{"compound": "H3PO4-mediated scission of the Si–O bond of Si(CH2NH2)(OH)2-OSiH3, a cluster model of a low-κ film or a silane monolayer, in water", "system": "associative attack at 1 molar etchant, with 3 more water molecules included explicitly", "method": "B3LYP-D4/C-PCM", "remark": "this method missed its lab check", "Gibbs free energy rise ΔG (25 °C, between the two barrier-defining points of ωB97M-V) [kJ mol⁻¹]": 65.9}
{"compound": "Si–Ge bond scission in aqueous Si(OH)3-GeH3, a molecular model of SiGe, by H2O with the aid of H3PO4", "system": "associative attack at 1 molar etchant, with 3 more water molecules included explicitly", "method": "B3LYP-D4/C-PCM", "remark": "this method missed its lab check; ωB97M-V's barriers for Ge and SiGe are far above those from measured etch rates", "Gibbs free energy rise ΔG (25 °C, between the two barrier-defining points of ωB97M-V) [kJ mol⁻¹]": 93.2}
{"compound": "the aqueous oxidation of the Si-H bond of Si(OSiH3)2(SiH3)-H (a cluster model of silicon's native oxide) by H2SO5", "system": "3 further explicit waters, etchant at 1 mol/L, its parts already together, multistep oxidation", "method": "B3LYP-D4/C-PCM", "remark": "this method missed its lab check", "Gibbs free energy rise ΔG (25 °C, between the two barrier-defining points of ωB97M-V) [kJ mol⁻¹]": 103.8}
{"compound": "aqueous cleavage of the Si-O bond of Si(OH)-O at a corner of the cage Si4O6, whose other corners bear H (a cluster model of SiO2) by water (helped by H3PO4)", "system": "associative attack at 1 molar etchant, with 3 more water molecules included explicitly", "method": "B3LYP-D4/C-PCM", "remark": "this method missed its lab check", "Gibbs free energy rise ΔG (25 °C, between the two barrier-defining points of ωB97M-V) [kJ mol⁻¹]": 41.9}